First-principles data

We ran GW (G₀W₀@r2SCAN) on orthorhombic Se2TeY2 [Immm] and found that its calculated widest DOS gap near the Fermi level EF is 2.647 eV and its calculated HOMO-LUMO energy gap ΔEHL is 2.647 eV.
We ran PBEsol on the (110) surface of TiFe2Ga [Fm-3m] (8.1 Å film) (remark: doubtful) and found that its net magnetization is 0.43 μ_B/atom.
We ran HSEsol on rhombohedral GaMg2 [R32] (remark: doubtful) and found that its near-Fermi-level density of states (DOS, window half-width ≈ 0.4 eV) is 0.303 states/eV per atom.
We ran r2SCAN on Li2MnTeO6 [C2] and found that its largest on-site spin moment is 2.622 Bohr magnetons.